Relaxed structures from a DFT study of interstitial Be at the Ga core of the 90° Shockley partial in GaSb (F-43m)

They can include metastable forms and reference structures, such as a clean host or a free molecule. Learned potentials proposed many of the starting structures, and made any amorphous part.

The defect in the dipole's cell (BeGa288Sb288, charge +2), relaxed in r2SCAN:
577
Lattice="21.2393 -21.3152 0.0118 23.7565 21.3152 -0.032 0 0 17.3492" pbc="T T T"
Sb 22.109 -18.201 0.008
Sb 16.97 -14.639 0.008
Sb 24.479 -14.641 0.004
Ga 19.478 -13.747 0.01
Ga 26.945 -13.712 0
Sb 11.881 -11.103 0.018
Sb 19.442 -11.086 0.008
Sb 26.917 -11.073 0
Ga 21.95 -10.204 0.005
Sb 29.426 -7.56 -0.005
Sb 21.984 -7.545 0.005
Ga 16.985 -6.651 0
Ga 24.491 -6.655 0.002
Ga 31.919 -6.703 0.017
Ga 9.312 -6.63 0.011
Sb 31.968 -4.053 0.015
Sb 9.228 -3.953 0.003
Sb 24.61 -3.995 0.001
Ga 4.147 -3.114 0.009
Ga 19.656 -3.111 0
Ga 27.12 -3.097 -0.006
Sb 20.005 -0.464 -0.009
Ga 8.6 0.433 0.03
Ga 1.212 0.459 0.02
Sb 15.466 3.084 0.01
Sb 22.847 3.102 -0.003
Sb 38.348 3.059 0.003
Ga 17.952 4.037 0.015
Ga 25.376 4.014 -0.005
Ga 40.843 4.018 -0.013
Sb 33.095 6.6 0.021
Sb 18.045 6.669 0.007
Sb 25.497 6.67 -0.003
Ga 28.022 7.548 0.001
Ga 35.626 7.516 -0.008
Ga 20.54 7.553 0
Sb 13.124 10.175 -0.012
Sb 20.566 10.201 0.002
Sb 28.063 10.213 -0.004
Ga 15.608 11.043 0.026
Ga 23.055 11.102 -0.008
Ga 30.583 11.094 0.01
Sb 23.02 13.759 -0.012
Sb 30.56 13.769 -0.009
Ga 18.054 14.57 -0.016
Ga 25.513 14.65 -0.016
Sb 25.407 17.309 -0.023
Ga 20.403 18.18 -0.019
Sb 3.759 -0.459 0.069
Ga 33.071 3.906 0.068
Sb 15.583 13.679 0.068
Ga 34.469 -3.263 0.188
Be 15.362 0.691 0.181
Sb 34.989 -0.683 0.694
Ga 13.109 0.683 1.233
Sb 37.628 -0.661 1.915
Sb 13.237 -3.888 2.013
Sb 30.623 -11.089 2.144
Ga 13.176 -6.58 2.096
Ga 15.856 -3.037 2.131
Sb 31.103 -0.501 2.119
Sb 16.327 -0.395 2.119
Sb 23.725 -0.447 2.148
Ga 26.277 0.46 2.091
Ga 42.513 0.473 2.134
Sb 11.822 3.184 2.09
Ga 7.009 4.068 2.116
Ga 9.405 7.603 2.097
Sb 21.653 17.285 2.147
Ga 24.121 18.192 2.143
Sb 18.384 -18.193 2.176
Ga 20.87 -17.287 2.179
Sb 20.746 -14.637 2.175
Sb 28.18 -14.612 2.155
Ga 15.654 -13.799 2.178
Ga 23.236 -13.749 2.172
Sb 15.65 -11.11 2.171
Sb 23.198 -11.096 2.17
Ga 33.126 -10.287 2.161
Ga 10.621 -10.179 2.19
Ga 18.174 -10.211 2.18
Ga 25.686 -10.2 2.171
Sb 33.115 -7.662 2.166
Sb 10.635 -7.48 2.175
Sb 18.213 -7.537 2.184
Sb 25.715 -7.55 2.169
Ga 20.741 -6.66 2.177
Ga 28.208 -6.672 2.162
Sb 5.46 -3.961 2.189
Sb 20.866 -3.998 2.181
Sb 28.303 -4.017 2.162
Ga 38.006 -3.275 2.166
Ga 30.798 -3.158 2.186
Ga 23.393 -3.097 2.167
Ga 7.984 -3.049 2.216
Ga 18.87 0.444 2.178
Ga 5.01 0.497 2.217
Sb 4.568 3.129 2.165
Sb 19.137 3.094 2.172
Sb 26.63 3.106 2.151
Ga 36.932 3.855 2.165
Ga 21.642 4.006 2.165
Ga 29.204 3.965 2.159
Ga 14.335 4.097 2.151
Sb 29.292 6.639 2.161
Sb 36.883 6.564 2.154
Sb 14.336 6.719 2.166
Sb 21.759 6.659 2.168
Ga 16.837 7.548 2.178
Ga 31.838 7.497 2.203
Ga 24.261 7.565 2.165
Sb 16.847 10.182 2.19
Sb 24.304 10.224 2.164
Sb 31.866 10.193 2.176
Ga 19.326 11.08 2.17
Ga 26.811 11.116 2.162
Sb 19.289 13.727 2.168
Sb 26.79 13.783 2.157
Ga 21.763 14.632 2.158
Ga 29.302 14.68 2.162
Sb 23.779 20.851 2.151
Ga 35.589 -6.816 2.276
Sb 34.285 3.007 2.29
Sb 35.561 -4.186 2.376
Sb 7.633 -0.371 2.375
Ga 33.549 0.441 2.61
Ga 10.671 0.671 2.634
Sb 12.784 -0.483 3.986
Ga 12.061 -3.08 4.247
Sb 41.231 -0.465 4.241
Ga 29.871 0.445 4.239
Ga 38.654 0.45 4.197
Sb 22.119 -18.199 4.347
Sb 16.967 -14.653 4.341
Sb 24.472 -14.643 4.345
Ga 19.477 -13.76 4.343
Ga 26.949 -13.757 4.341
Sb 19.445 -11.1 4.341
Sb 26.904 -11.115 4.336
Ga 14.393 -10.171 4.33
Ga 21.952 -10.214 4.339
Ga 29.385 -10.248 4.323
Sb 21.989 -7.557 4.338
Sb 29.381 -7.618 4.33
Sb 14.413 -7.476 4.307
Ga 31.882 -6.851 4.334
Ga 24.491 -6.658 4.336
Ga 16.956 -6.608 4.344
Sb 31.882 -4.235 4.33
Sb 24.61 -4.002 4.33
Sb 17.045 -3.929 4.35
Ga 4.119 -3.118 4.346
Ga 19.621 -3.091 4.344
Ga 27.114 -3.108 4.327
Sb 3.764 -0.458 4.341
Sb 27.382 -0.454 4.3
Ga 1.247 0.467 4.32
Ga 22.522 0.457 4.343
Sb 15.461 3.133 4.321
Sb 22.857 3.104 4.332
Sb 38.317 3.093 4.317
Sb 8.185 3.271 4.334
Ga 17.957 4.005 4.345
Ga 25.389 4.007 4.32
Ga 40.839 4.004 4.305
Ga 10.631 4.207 4.301
Sb 18.042 6.651 4.345
Sb 25.51 6.67 4.327
Sb 10.647 6.81 4.275
Ga 20.532 7.542 4.336
Ga 35.627 7.5 4.333
Ga 13.141 7.606 4.338
Ga 28.035 7.558 4.324
Sb 13.126 10.226 4.339
Sb 20.564 10.191 4.333
Sb 28.084 10.231 4.325
Ga 23.05 11.097 4.333
Ga 30.608 11.132 4.335
Sb 23.015 13.752 4.327
Sb 30.616 13.822 4.325
Ga 18.058 14.596 4.346
Ga 25.506 14.643 4.323
Sb 25.39 17.299 4.314
Ga 20.413 18.199 4.311
Ga 24.586 -17.287 4.357
Sb 11.881 -11.114 4.353
Ga 9.386 -6.538 4.354
Sb 39.221 -4.073 4.36
Sb 9.401 -3.821 4.359
Sb 19.96 -0.443 4.404
Ga 15.289 0.48 4.367
Sb 30.431 3.06 4.355
Sb 33.089 6.589 4.404
Ga 15.625 11.038 4.368
Sb 15.607 13.662 4.407
Ga 34.291 -3.291 4.542
Ga 33.054 3.893 4.465
Ga 8.845 0.729 4.667
Sb 33.801 -0.698 5.067
Ga 11.177 0.656 5.808
Sb 31.149 -0.673 6.259
Sb 37.668 -0.507 6.43
Ga 42.496 0.458 6.414
Sb 11.822 3.18 6.397
Sb 18.357 -18.204 6.511
Ga 20.851 -17.304 6.516
Sb 20.735 -14.649 6.516
Sb 28.181 -14.598 6.526
Ga 23.227 -13.76 6.518
Ga 15.702 -13.747 6.51
Sb 15.674 -11.077 6.496
Sb 23.186 -11.107 6.513
Sb 30.627 -11.082 6.498
Ga 33.121 -10.252 6.523
Ga 10.621 -10.185 6.522
Ga 18.193 -10.195 6.505
Ga 25.676 -10.217 6.505
Sb 25.697 -7.569 6.506
Sb 33.112 -7.627 6.53
Sb 10.633 -7.487 6.524
Sb 18.228 -7.531 6.497
Ga 20.753 -6.659 6.503
Ga 28.19 -6.709 6.502
Ga 13.17 -6.584 6.501
Sb 28.253 -4.066 6.503
Sb 5.432 -4.003 6.506
Sb 20.878 -4.001 6.498
Sb 13.228 -3.89 6.505
Ga 30.744 -3.275 6.48
Ga 37.965 -3.171 6.508
Ga 7.934 -3.072 6.507
Ga 23.404 -3.101 6.499
Sb 23.738 -0.452 6.503
Ga 4.897 0.469 6.526
Ga 26.25 0.478 6.486
Sb 4.583 3.122 6.509
Sb 19.131 3.093 6.519
Sb 26.609 3.119 6.501
Ga 14.312 4.034 6.502
Ga 21.642 3.993 6.503
Ga 29.162 4.002 6.493
Ga 37.037 3.985 6.524
Ga 7.016 4.086 6.544
Sb 14.334 6.674 6.495
Sb 21.758 6.652 6.504
Sb 29.276 6.666 6.503
Sb 36.948 6.653 6.501
Ga 16.826 7.534 6.518
Ga 31.814 7.537 6.539
Ga 9.413 7.605 6.473
Ga 24.262 7.55 6.497
Sb 16.846 10.173 6.535
Sb 24.302 10.21 6.498
Sb 31.856 10.218 6.513
Ga 19.331 11.062 6.504
Ga 26.808 11.097 6.496
Sb 19.303 13.706 6.499
Sb 26.779 13.76 6.49
Ga 21.767 14.644 6.494
Ga 29.285 14.649 6.489
Sb 21.66 17.302 6.485
Ga 24.131 18.206 6.484
Sb 23.808 20.869 6.456
Ga 35.599 -6.803 6.581
Sb 35.569 -4.173 6.649
Ga 15.821 -3.022 6.551
Sb 7.396 -0.436 6.577
Ga 18.688 0.453 6.579
Sb 34.517 3.059 6.635
Sb 16.079 -0.361 6.74
Ga 35.24 0.487 6.944
Sb 11.058 -0.436 8.273
Ga 30.132 0.449 8.54
Ga 38.907 0.435 8.548
Sb 14.447 -7.527 8.647
Ga 11.717 -3.04 8.57
Sb 27.544 -0.456 8.59
Sb 41.392 -0.468 8.62
Sb 30.465 3.09 8.635
Ga 10.679 4.101 8.598
Sb 10.647 6.724 8.622
Sb 22.115 -18.206 8.684
Ga 24.584 -17.303 8.69
Sb 16.971 -14.638 8.685
Sb 24.483 -14.648 8.683
Ga 19.478 -13.746 8.686
Ga 26.946 -13.712 8.685
Sb 11.88 -11.105 8.695
Sb 19.441 -11.084 8.682
Sb 26.918 -11.072 8.678
Ga 14.404 -10.205 8.67
Ga 21.95 -10.203 8.681
Ga 29.406 -10.195 8.666
Sb 29.426 -7.554 8.674
Sb 21.983 -7.544 8.68
Ga 16.984 -6.653 8.673
Ga 24.491 -6.654 8.676
Ga 31.922 -6.705 8.693
Ga 9.302 -6.638 8.691
Sb 31.969 -4.054 8.69
Sb 39.211 -4.102 8.653
Sb 9.214 -3.97 8.697
Sb 17.107 -3.991 8.67
Sb 24.609 -3.993 8.674
Ga 4.151 -3.103 8.69
Ga 19.658 -3.113 8.673
Ga 27.12 -3.098 8.668
Sb 20.015 -0.466 8.672
Sb 3.808 -0.444 8.745
Ga 1.251 0.455 8.692
Ga 22.526 0.459 8.654
Sb 8.264 3.12 8.667
Sb 22.854 3.105 8.675
Sb 38.348 3.06 8.678
Sb 15.523 3.237 8.694
Ga 33.068 3.906 8.742
Ga 25.378 4.013 8.671
Ga 40.843 4.017 8.663
Ga 18.002 4.063 8.684
Sb 33.093 6.599 8.696
Sb 18.07 6.693 8.685
Sb 25.498 6.668 8.673
Ga 28.02 7.546 8.675
Ga 35.624 7.515 8.667
Ga 13.131 7.567 8.663
Ga 20.555 7.57 8.674
Sb 13.127 10.19 8.663
Sb 20.577 10.214 8.677
Sb 28.061 10.209 8.672
Ga 15.612 11.05 8.703
Ga 23.064 11.111 8.667
Ga 30.578 11.089 8.685
Sb 15.586 13.684 8.743
Sb 23.027 13.766 8.663
Sb 30.554 13.76 8.669
Ga 18.058 14.574 8.659
Ga 25.519 14.657 8.66
Sb 25.413 17.315 8.651
Ga 20.406 18.182 8.655
Ga 8.592 0.451 8.757
Ga 34.469 -3.263 8.863
Ga 14.949 0.681 9.019
Sb 34.989 -0.683 9.371
Ga 12.673 0.666 10.047
Sb 37.63 -0.66 10.588
Sb 13.235 -3.869 10.692
Sb 11.879 3.152 10.723
Sb 20.748 -14.638 10.849
Sb 28.187 -14.618 10.833
Ga 23.238 -13.751 10.848
Sb 15.649 -11.11 10.849
Sb 23.198 -11.097 10.845
Sb 30.626 -11.092 10.824
Ga 33.127 -10.288 10.843
Ga 25.686 -10.199 10.848
Sb 33.116 -7.663 10.844
Sb 25.713 -7.548 10.844
Ga 28.207 -6.67 10.841
Ga 13.174 -6.56 10.774
Sb 28.301 -4.015 10.839
Ga 38.007 -3.275 10.841
Ga 23.393 -3.094 10.841
Ga 15.864 -3.049 10.817
Sb 31.1 -0.501 10.793
Sb 23.731 -0.445 10.82
Ga 26.279 0.462 10.764
Ga 42.524 0.472 10.805
Sb 4.589 3.102 10.843
Sb 26.628 3.107 10.83
Ga 36.93 3.855 10.839
Ga 21.645 4.004 10.845
Ga 29.201 3.966 10.836
Ga 7.019 4.061 10.805
Ga 14.286 4.154 10.823
Sb 29.291 6.64 10.836
Sb 36.881 6.565 10.829
Sb 21.763 6.658 10.843
Ga 9.41 7.6 10.783
Ga 24.261 7.563 10.841
Sb 24.303 10.222 10.839
Ga 19.333 11.09 10.846
Ga 26.808 11.113 10.838
Sb 19.294 13.735 10.843
Sb 26.787 13.776 10.833
Ga 21.767 14.637 10.833
Ga 29.294 14.675 10.839
Sb 21.657 17.289 10.822
Ga 24.125 18.195 10.818
Sb 23.793 20.855 10.818
Sb 18.386 -18.194 10.85
Ga 20.872 -17.29 10.854
Ga 15.653 -13.798 10.854
Ga 10.621 -10.173 10.866
Ga 18.173 -10.209 10.853
Sb 10.636 -7.474 10.853
Sb 18.212 -7.536 10.86
Ga 20.74 -6.659 10.85
Sb 5.455 -3.975 10.866
Sb 20.867 -3.997 10.856
Ga 30.797 -3.159 10.861
Ga 7.959 -3.031 10.904
Sb 16.419 -0.435 10.91
Ga 18.909 0.448 10.868
Ga 5.08 0.462 10.917
Sb 19.15 3.102 10.851
Sb 14.355 6.76 10.851
Ga 31.837 7.499 10.879
Ga 16.85 7.566 10.854
Sb 16.857 10.196 10.866
Sb 31.866 10.195 10.851
Ga 35.59 -6.816 10.952
Sb 34.283 3.007 10.964
Sb 35.562 -4.186 11.052
Sb 7.669 -0.366 11.085
Ga 33.546 0.441 11.284
Sb 12.695 -0.39 12.571
Ga 12.077 -2.982 12.911
Sb 41.234 -0.466 12.91
Ga 29.869 0.446 12.914
Ga 38.656 0.45 12.87
Ga 10.662 4.124 12.908
Sb 10.655 6.745 12.933
Sb 22.122 -18.202 13.02
Ga 24.592 -17.298 13.02
Sb 16.967 -14.653 13.015
Sb 24.476 -14.651 13.017
Ga 19.477 -13.759 13.015
Ga 26.952 -13.761 13.012
Sb 11.881 -11.111 13.028
Sb 19.444 -11.099 13.015
Sb 26.904 -11.118 13.012
Ga 29.387 -10.254 13.002
Ga 14.391 -10.162 13.006
Ga 21.951 -10.213 13.012
Sb 21.987 -7.555 13.012
Sb 29.381 -7.622 13.008
Sb 14.412 -7.466 12.982
Ga 31.881 -6.852 13.011
Ga 24.489 -6.656 13.01
Ga 16.958 -6.61 13.026
Ga 9.386 -6.514 13.028
Sb 31.881 -4.236 13.005
Sb 39.22 -4.074 13.035
Sb 24.608 -4 13.006
Sb 17.05 -3.938 13.037
Sb 9.415 -3.802 13.025
Ga 4.114 -3.122 13.02
Ga 19.624 -3.089 13.02
Ga 27.112 -3.105 13.003
Sb 3.76 -0.462 13.016
Sb 27.38 -0.452 12.976
Ga 1.249 0.463 12.997
Ga 22.546 0.455 13.027
Sb 15.439 3.097 12.959
Sb 22.854 3.105 13.015
Sb 30.43 3.062 13.031
Sb 38.317 3.092 12.991
Sb 8.204 3.224 13.001
Ga 17.924 3.987 13.011
Ga 25.385 4.009 13.002
Ga 40.839 4.003 12.978
Sb 18.036 6.638 13.018
Sb 25.51 6.671 13.003
Ga 20.524 7.535 13.008
Ga 35.626 7.502 13.009
Ga 13.132 7.593 13.022
Ga 28.035 7.559 13.001
Sb 13.122 10.216 13.022
Sb 20.56 10.185 13.008
Sb 28.085 10.232 13
Ga 15.62 11.033 13.043
Ga 23.046 11.092 13.007
Ga 30.609 11.136 13.009
Sb 23.011 13.748 13.003
Sb 30.619 13.825 12.999
Ga 18.056 14.594 13.021
Ga 25.501 14.638 12.998
Sb 25.386 17.294 12.989
Ga 20.413 18.198 12.985
Sb 20.004 -0.445 13.08
Ga 15.186 0.428 13.072
Ga 33.053 3.894 13.14
Sb 33.089 6.591 13.079
Sb 15.605 13.658 13.083
Ga 34.29 -3.291 13.217
Ga 8.797 0.66 13.355
Sb 33.799 -0.698 13.741
Ga 11.086 0.682 14.36
Sb 31.148 -0.672 14.934
Sb 37.668 -0.508 15.103
Ga 42.488 0.457 15.088
Sb 11.822 3.156 15.053
Ga 9.425 7.569 15.127
Sb 23.797 20.865 15.126
Sb 18.355 -18.205 15.184
Ga 20.849 -17.303 15.184
Sb 20.734 -14.648 15.189
Sb 28.183 -14.609 15.197
Ga 23.226 -13.76 15.184
Ga 15.702 -13.746 15.183
Sb 15.674 -11.075 15.168
Sb 23.185 -11.106 15.185
Sb 30.632 -11.109 15.169
Ga 33.118 -10.256 15.2
Ga 10.623 -10.176 15.196
Ga 18.194 -10.197 15.181
Ga 25.675 -10.216 15.177
Sb 25.696 -7.568 15.18
Sb 33.11 -7.631 15.207
Sb 10.638 -7.476 15.192
Sb 18.229 -7.535 15.176
Ga 20.753 -6.658 15.179
Ga 28.188 -6.708 15.175
Ga 13.17 -6.551 15.171
Sb 28.252 -4.066 15.177
Sb 5.427 -4.014 15.177
Sb 20.878 -4.001 15.175
Sb 13.229 -3.854 15.166
Ga 30.743 -3.274 15.154
Ga 37.964 -3.173 15.182
Ga 7.923 -3.074 15.165
Ga 23.405 -3.101 15.177
Ga 15.827 -2.995 15.227
Sb 23.748 -0.453 15.188
Ga 18.689 0.435 15.23
Ga 4.856 0.461 15.218
Ga 26.257 0.479 15.168
Sb 4.584 3.117 15.178
Sb 19.099 3.08 15.193
Sb 26.612 3.121 15.178
Ga 14.317 3.989 15.155
Ga 21.618 3.992 15.182
Ga 29.165 4.005 15.17
Ga 37.038 3.985 15.199
Ga 7.024 4.075 15.182
Sb 14.336 6.637 15.168
Sb 21.75 6.648 15.178
Sb 29.278 6.668 15.179
Sb 36.949 6.653 15.174
Ga 16.816 7.527 15.184
Ga 24.257 7.547 15.172
Ga 31.816 7.541 15.215
Sb 16.842 10.165 15.208
Sb 24.297 10.205 15.173
Sb 31.859 10.223 15.187
Ga 19.325 11.056 15.177
Ga 26.804 11.092 15.17
Sb 19.299 13.701 15.174
Sb 26.773 13.753 15.164
Ga 21.763 14.64 15.169
Ga 29.279 14.641 15.161
Sb 21.656 17.298 15.16
Ga 24.127 18.203 15.156
Ga 35.596 -6.805 15.256
Sb 35.568 -4.175 15.323
Sb 7.339 -0.457 15.257
Sb 34.518 3.059 15.309
Sb 16.092 -0.343 15.422
Ga 35.241 0.487 15.617
Sb 11.145 -0.385 16.932
Ga 30.136 0.448 17.217
Ga 38.904 0.434 17.223
Ga 10.652 4.073 17.232
Ga 24.578 -17.292 17.345
Ga 14.404 -10.202 17.341
Ga 29.408 -10.202 17.329
Sb 14.447 -7.523 17.311
Sb 39.209 -4.105 17.327
Sb 17.105 -3.989 17.341
Ga 11.735 -3.015 17.252
Sb 27.548 -0.457 17.269
Sb 41.388 -0.47 17.296
Ga 22.522 0.456 17.334
Sb 8.24 3.106 17.33
Sb 30.469 3.09 17.309
Sb 10.648 6.702 17.299
Ga 13.132 7.548 17.322
